DFT results

DFT (r2SCAN) predicts that substitutional Au on the Ga site at the As-core 30° Shockley partial in gallium arsenide GaAs (space group F4̄3m) (Burgers vector 1/6⟨112⟩, line along ⟨110⟩, glide plane (111), core structure: glide set, with its core atoms paired along the line, one defect per 16.0 Å of line) has a d_min(Au–X) in bulk, X = any neighboring atom, charge state -1 of 2.49 angstrom, a q_Löwdin(Au), bulk, defect charge -1 of 0.67 e and a Hirshfeld μ(Au), bulk site, charge state -1 of 0.20 μB.